DFT results

[PBEsol+D3(BJ)] orthorhombic As4Ga4InP in No. 44, (100) facet, 8.1 Å thick: EA = 3.9 eV
[HISS] monoclinic S6TiZr2 in No. 12, sheet, 1-layer: EA = 5.3 eV